First-principles data

formula  case  theory  remark  result
amorphous SiO2 with 4.1 OH per nm²  band of the bend of OH bonded to Si (the highest in wavenumber of 4 such; one mode per cell), 1.5 nm² cell  rev-vdW-DF2  such values missed their lab check in r2SCAN+rVV10; one small patch, and a learned potential made the glass  harmonic wavenumber 1143 cm-1
diamond cubic elemental silicon  N–O complex (N<sub>Si</sub>–O<sub>i</sub>), charge +1, Cs symmetry, local vibrational mode: the 3rd highest of 3  HSE06 at r²SCAN's lattice  -  harmonic wavenumber (64-site cell, one k-point) 572 cm-1
(0001)-oriented β-Si<sub>3</sub>N<sub>4</sub> with 6.0 NH<sub>2</sub> and 6.0 NH surface species per nm²  band of the symmetric N-H stretch of hydrogen-bonded NH2 bonded to Hf and Si (one mode per cell) at the reacting site before the step N-HfCl3* + NH3 → N-HfCl2(NH2)* + HCl (earlier: HfCl4 binds at N-H and loses Cl as HCl), computational cell 1.5 nm² in area  PBEsol  such values missed their lab check in r2SCAN+rVV10  harmonic wavenumber 3244 cm-1